First-principles data

According to SevenNet-l3i5 (machine-learned potential), PtS (P4_2/m, no. 84) (remark: without LO-TO splitting) has an ω_max(Γ) of 410 cm^-1.

According to HSE06, SrHfF6 (Fm-3m, no. 225) has a calculated minimum direct energy gap of 9.294 eV.

According to r²SCAN, LuTaN2O (Pmc2_1, no. 26) (remark: without LO-TO splitting) has an ω_max(Γ) of 931 cm^-1.

According to PBEsol, Ba2InBiO6 (R-3) has a wavenumber of the lowest-lying optical phonon at the Brillouin zone centre (negative if imaginary) of 24.58 cm^-1.